Computed values

Crystal  Case  Theory  Remark  Result
SiH3SiHSiH3(a) → SiH3SiH(a) + SiH3(a) at the Si-terminated TaSi2(10-12) surface  -  harmonic transition-state theory on RPBE//rev-vdW-DF2  the saddle has no imaginary mode on a rigid slab; the saddle is mainly another motion than the bond's breaking; further bonds break past the saddle  log10 of the site-normalized backward rate constant in s⁻¹ at unit coverages, 300 °C 5.9
I loss from SiI3* to give SiI2* and I* on Si-terminated C49-TiSi2(021) (a axis shortest, b axis longest)  -  harmonic transition-state theory on r²SCAN+rVV10//rev-vdW-DF2  the same calculation in rev-vdW-DF2 missed its lab check on barriers; an adsorbate has partly split; the surface itself rearranges; DFT didn't follow the whole path; the saddle is mainly another motion than the bond's breaking  log10 of the site-normalized backward rate constant in s⁻¹ at unit coverages, 300 °C 4.2
the reaction N2H4* + F* → NH2NH* + HF* on Mo/N-terminated β-Mo2N(001)  -  harmonic transition-state theory on rev-vdW-DF2  this method missed its lab check on barriers  log10 of the site-normalized backward rate constant in s⁻¹ at unit coverages, 300 °C 9.7
*MoO2Cl2 + *SiH3 → *MoO2Cl + *SiH3Cl on Si-terminated tetragonal-phase MoSi2(112)  -  harmonic transition-state theory on RPBE//rev-vdW-DF2  the surface itself rearranges; only an estimate, as no saddle converged  log10 of the site-normalized backward rate constant in s⁻¹ at unit coverages, 300 °C -14.9
surface dissociation step H2(ad) → 2 H(ad) on molybdenum(110) with a pre-existing fluorine coverage of 7.1 atoms per nm²  surface cell area 1.12 nm²  harmonic transition-state theory on r²SCAN+rVV10//rev-vdW-DF2  the same calculation in rev-vdW-DF2 missed its lab check on clean surfaces' barriers; the saddle has no imaginary mode on a rigid slab; the saddle is mainly another motion than the bond's breaking  log10 of the site-normalized backward rate constant in s⁻¹ at unit coverages, 300 °C 5.0; log₁₀ of the reaction probability per gas-surface collision at 300 °C, without blocking by the layer -0.7
formation of 2 NH2* from N2H4* on Ru(0001) at a precoverage of 5.9 NH nm⁻²  surface cell area 1.02 nm²  harmonic transition-state theory on r²SCAN+rVV10//rev-vdW-DF2  the same calculation in rev-vdW-DF2 missed its lab check on clean surfaces' barriers; the layer rearranges into a lower form than its reference  log10 of the site-normalized backward rate constant in s⁻¹ at unit coverages, 300 °C -7.0
the reaction SiH3I* → SiH2I* + H* on Ni/Si-terminated NiSi(111)  -  harmonic transition-state theory on RPBE//rev-vdW-DF2  DFT didn't follow the whole path  log10 of the site-normalized backward rate constant in s⁻¹ at unit coverages, 300 °C -0.2; log10 γ at 300 °C, γ = reaction probability per gas-surface collision -7.5
Al(C2H5)3Cl* + Cu* → Al(C2H5)2Cl* + Cu(C2H5)* on Al-terminated θ-CuAl2(001)  -  harmonic transition-state theory on optB88-vdW//rev-vdW-DF2  the same calculation in rev-vdW-DF2 missed its lab check on barriers; the path may rise further; only an estimate, as no saddle converged  log10 of the site-normalized backward rate constant in s⁻¹ at unit coverages, 300 °C 5.4